First-principles data

| Compound | Space group | System | Theory | Remark | Result |
|---|---|---|---|---|---|
| ordered Hf0.75Ti0.25N | Pmmm | niobium incorporated on the hafnium sublattice (Nb_Hf) (site 1 of 2), 1 in every 12 substituted | optB88-vdW | - | density of states within about 0.4 eV of the Fermi level 0.338 states/eV per atom |
| Ti2VCN2 | P-3m1 | Bi substituting for V, 1 in 4 | PBE | - | density of states within about 0.4 eV of the Fermi level 0.454 states/eV per atom; spin polarisation near the Fermi level 26.91 %; net spin moment of the cell 3.923 μB; largest spin moment on one atom 1.238 μB |
| NbSeTe | P-6m2 | neutral interstitial oxygen atom (O_i), supercell of 24 atoms | r2SCAN+rVV10 | doubtful | density of states within about 0.4 eV of the Fermi level 0.722 states/eV per atom |
| tetragonal WSi2 | I4/mmm | Sn substituting for Si, 1 in 18 | r2SCAN | - | density of states within about 0.4 eV of the Fermi level 0.105 states/eV per atom |
| Si2CGe | R3m | arsenic incorporated on the carbon sublattice (As_C), 1 in every 7 substituted | PW91 | - | density of states within about 0.4 eV of the Fermi level 0.207 states/eV per atom |
| ordered Zr0.5Ti0.5Pb | Pmma | tungsten incorporated on the titanium sublattice (W_Ti), 25% W substitution | LDA | - | density of states within about 0.4 eV of the Fermi level 0.703 states/eV per atom |
| Pt8Ge3Si5 | Cm | As substituting for Si (next to 6 Pt and 2 Si), 20% As | r2SCAN | - | density of states within about 0.4 eV of the Fermi level 0.286 states/eV per atom |
| magnesium diboride | Cmmm | - | LDA | - | density of states within about 0.4 eV of the Fermi level 0.228 states/eV per atom |